First-principles data

We ran r2SCAN+U on a Ca5V2O10(11-1) slab (P21/c, no. 14) and found that its surface energy is 0.7 J/m².
We ran r2SCAN+rVV10 on the (11-1) surface of Cs6Pb5InBr18 (P1) and found that its surface energy is 0.2 J/m².
We ran r2SCAN meta-GGA on a barium metavanadate(110) slab (C222, no. 21) (remark: perhaps lowered by a distortion) and found that its surface energy is 0.6 J/m².
When a Cs11Be3Ge4F13(10-10) slab (R3, no. 146) is calculated with r2SCAN meta-GGA (remark: may be polar), the surface energy is 0.2 J/m².